Calculated properties

When a surface Hf atom (bonded to 5 O, and to 3 F of the adsorbate; 1.1 Å below the adsorbate-free surface's top heavy atom) beside intact adsorbed WF6 on pristine (001) facet of m-HfO2 (coverage 0.95 × 10¹⁴ cm⁻²) is calculated with PBEsol ΔSCF on r2SCAN+rVV10 geometries (remark: its lab check passed, but had no case like this; the surface is metastable, as it has a lower form; its calibration, in a metal, may not carry over; at best metastable, as a reacted form is lower; a bond of the surface opens; less sure for a transition metal in a compound), the core-level Hf 4f7/2 binding energy (from the vacuum level of the adsorbate-free surface, calibrated to one measured line) is 22.32 eV.